DFT results

Calculations on O occupying interstitial sites beneath the TiN(100) surface (weakest-bound of 4 O_ads per cell (5.6 nm⁻²) taken to its lowest-energy site with depth between 2.15 and 4.3 Å, the rest remaining O_ads) with BEEF-vdW on rescaled rev-vdW-DF2 geometries (remark: the same calculation in rev-vdW-DF2 missed its lab check on pure metals; metastable, as a structure with a displaced host atom lies over 1 eV lower; reference state: metastable, as a structure with a displaced host atom lies lower) yield a ΔE relative to on-surface O of 3.53 eV.

Calculations on Ti on the Zr site in monoclinic ZrO$_{2}$ (charge -1, spin 1/2, about C1 symmetry, nucleus: Zr with 7 O at 2.06 to 2.29 Å, 3.43 Å from the atom with the most spin) with DD-PBE0 on HSE06 geometries (remark: hardly checked against measurements for such a metal; the isotropic part is numerically unsure by about 3 MHz; the isotropic part lacks core polarization) yield a ⁹¹Zr Fermi contact term A$_{iso}$ of -4.39 MHz.

With PBE0-D3(BJ)/SMD//B3LYP-D4, we obtain for the aqueous cleavage of the Hf-O bond of Hf(OH)3-OAl(OH)2(H2O) (a cluster model of doped or mixed HfO2) by F⁻ (3 additional explicit water molecules, 1 M etchant, pathway in which the metal first binds the incoming group) (remark: this method missed its lab check; the metal has fewer neighbors than in many solids, so may react far more easily than its film; the metal may hold too few waters; ωB97M-V's barriers on metals are below measured ones; forms with a further bridge, which can be much lower, were left out) an activation free energy at 25 °C (largest rise from the reactants or any earlier minimum) of 53.0 kJ/mol and a log10 of the reaction rate per bond in 1/s from the Eyring equation at 25 °C with 1 M etchant of 3.5.

Calculations on an O atom (bonded to 3 In and 1 Ga; 3.27 Å from the defect) at interstitial H (charge +1; as a hydroxyl; nearest metals Ga at 2.4 Å, Zn at 2.5 Å, In at 2.6 Å, In at 3.1 Å and Zn at 3.1 Å) in amorphous InGaZnO4 (cooled at 3 K/ps) with DFT-r2SCAN (remark: not checked against measurements; a learned potential made the glass; without the cell's charged background, about 0.2 eV higher per unit of positive charge; with the core hole its sign may differ) yield an initial-state chemical shift of the O 1s binding energy from its mean in the defect-free film of 0.25 eV and a change in the atom's initial-state O 1s binding energy on introducing the defect of 0.45 eV.